Calculated properties

According to r²SCAN+D3(BJ), ordered GaAs0.4Sb0.6 (R3m) has a density of states within about 0.2 eV of the Fermi energy of 0.023 states/eV per atom.
According to TPSS, TaWIr6 (P-6m2) has a density of states within about 0.2 eV of the Fermi energy of 0.466 states/eV per atom.
According to optB88-vdW, PtCu6In (P-6m2) has a density of states within about 0.2 eV of the Fermi energy of 0.330 states/eV per atom.
According to DFT-PBEsol, CoIr3Ga4 (Im-3m) has a density of states within about 0.2 eV of the Fermi energy of 0.406 states/eV per atom, an electron spin polarization in an energy window around EF of 33.70 % and a maximum site-projected spin moment of 0.579 μ_B.